Simulation summary

formula & space group & case & method & total spin population on the Ga atoms [electrons] & total spin population on the Hg atoms [electrons] & total spin population on the N atoms [electrons] \\
\hline
wurtzite GaN & P63mc & Hg on Ga's site, charge +1, spin 1, about Cs symmetry & HSE06 & -0.04 & 0.15 & 1.89 \\